First-principles data

Crystal  Space group  Case  Functional  Remark  Surface energy per unit area [J/m2]
Hf3TaN4  Pm-3m  (310) surface  DFT (r2SCAN)  -  2.00
Hf$_2$OZr$_2$  C2/m  (001) surface  DFT (r2SCAN)  -  1.97
OSe$_3$Te  P1  (1$\bar{1}$1) surface  r2SCAN+rVV10  -  0.27
Al$_2$GaN$_3$  Cm  (101) surface  r2SCAN+rVV10  -  2.44
NiAs-type BiPt  -  (20$\bar{2}$1) surface  r2SCAN+rVV10  -  1.03
Fe2RhB2  P4/mbm  (301) surface  DFT (r2SCAN)  -  2.27
LaNi$_6$Si$_4$  P$\bar{6}$m2  (10$\bar{1}$0) surface, treated as non-magnetic  DFT (r2SCAN)  -  1.75
C49 HfSi$_2$  -  (010) surface  DFT (PBEsol)  -  1.90
Al$_9$Ni$_2$Y$_3$  Immm  (100) surface, treated as non-magnetic  DFT (r2SCAN)  perhaps lowered by a distortion  1.39
Au$_2$Ga$_2$HfZr  P$\bar{6}$m2  (11$\bar{2}$3) surface  DFT (r2SCAN)  -  1.84
MgNiIn  Fddd  (001) surface, no spin  DFT (r2SCAN)  -  1.04
Cu$_3$LaSe$_3$  P$\bar{3}$1m  (21$\bar{3}$1) surface  DFT (r2SCAN)  -  0.42
SrTeO4  P21/c  (11-1) surface  r2SCAN+rVV10  -  0.80
Sc2Fe3Al  P63/mmc  (11-23) surface  DFT (r2SCAN)  -  1.92
GeC$_6$P$_2$H$_{18}$Cl$_4$  P2$_1$/c  (10$\bar{1}$) surface  r2SCAN+rVV10  -  0.14
Mg$_3$Al$_4$Ir(HPO$_4$)$_4$(PO$_4$)$_4$·8H$_2$O  P1  (001) surface  DFT (r2SCAN)  may be polar  0.65
La2Al7  P-3m1  (10-11) surface  DFT (r2SCAN)  -  1.03
Na3SI  Pnma  (101) surface  r2SCAN+rVV10  -  0.33
DyMnOs  Cmcm  (010) surface  DFT (r2SCAN)  -  1.67
AlNb$_6$Sn  Pm$\bar{3}$  (221) surface  DFT (r2SCAN)  -  2.06
Ni$_2$Si$_2$Y  I4/mmm  (103) surface, treated as non-magnetic  DFT (r2SCAN)  -  1.58
bonaccordite (BFeNi$_2$O$_5$)  -  (201) surface  r2SCAN+U  may be polar  1.26
CsCl-type LaTl  Pm-3m  (110) surface  r2SCAN+rVV10  -  0.94
BeCu$_7$  Fm$\bar{3}$m  (100) surface  DFT (r2SCAN)  -  1.74